Formula & Symmetry & Case & Method & Remark & Result & expt. \\
\hline
ordered Hf0.5Zr0.5O2 & P4/mmm, no. 123 & - & PBEsol & - & volume 10.7 Å³ per atom & - \\
Mg4H7F & Amm2, no. 38 & -1.5% uniaxial strain along [010], other dimensions held & PBEsol & - & lowest optical phonon at the zone centre (negative if imaginary) 119.2 cm⁻¹; mean electronic relative permittivity 3.659; long-wavelength refractive index (mean over directions) 1.913 & - \\
Fe3SSe2 & P-6m2, no. 187 & -0.8% uniaxial strain along [1-100] & PBE & - & mean transverse strain 0.162 % & - \\
magnesium cadmium selenide MgCd2Se3 & P3m1, no. 156 & - & PBE & without LO-TO splitting & top optical phonon 278 cm⁻¹ & - \\
YLuSi2O7 & C2, no. 5 & -2.25% biaxial strain in the (001) plane, other dimensions held & PBE0@PBE & - & computed smallest direct gap 7.731 eV & - \\
HfTiO4 & P-421m & +2.4% biaxial strain in the (001) plane & HSE06 & - & computed band gap 3.96 eV & HfTiO4 (orthorhombic, Pbcn): optical gap 3.42 eV (nanostructure, nanocrystalline sputtered film, allowed indirect transition, optical transmission) \\
BaCaTi2O6 & P4/mmm & -1% uniaxial strain along [001] & PBE & - & volume 12.3 Å³ per atom & - \\
Ti2NiCu & P21/m & +0.75% uniaxial strain along [001] & r2SCAN & - & density of states within about 0.2 eV of the Fermi level 0.623 states/eV per atom & - \\
zirconium tungsten oxide ZrWO5 & I4mm, no. 107 & - & PBEsol & - & volume 19.5 Å³ per atom & - \\
BaAlSi & P-6m2 & -1.5% biaxial strain in the (0001) plane, other dimensions held & r2SCAN & - & lowest optical phonon at the zone centre (negative if imaginary) 116.1 cm⁻¹ & - \\
Mg3NiSi2O8 & Pmc21, no. 26 & - & PBE+U & - & lattice constant a 6.027 Å; lattice constant b 4.795 Å; lattice constant c 10.25 Å & - \\
hafnium zirconium tin sulfide Hf2Zr2SnS10 & P-3m1, no. 164 & +1.5% biaxial strain in the (0001) plane & PET-OMAD-S+D3(BJ) (machine-learned potential) & - & volume 20.9 Å³ per atom & - \\
MgHf2O5 & Cmcm & -2.4% uniaxial strain along [010] & r2SCAN & - & energy relative to the unstrained cell 5.266 meV/atom; uniaxial stress, positive in tension -5.171 GPa & - \\
Mn-Fe-Co compound MnFeCo6 & P4/mmm, no. 123 & - & BLYP & doubtful: it includes the strain energy of another functional's geometry & energy of formation 0.06 eV per atom & - \\
MnP-type NiGe & - & +1.5% biaxial strain in the (001) plane, other dimensions held & PET-OMAD-S (machine-learned potential) & - & energy relative to the unstrained cell 6.211 meV/atom; mean in-plane stress, positive in tension 4.879 GPa & - \\
ordered W0.5Mo0.5Te2 & - & nanosheet, -1.2% biaxial strain in its plane & PBE & - & mean distance to the nearest neighbour 2.732 Å; height between the outermost atoms 3.662 Å; shortest distance from Te to its first shell of neighbours 2.731 Å; longest distance from Te to its first shell of neighbours 2.735 Å & - \\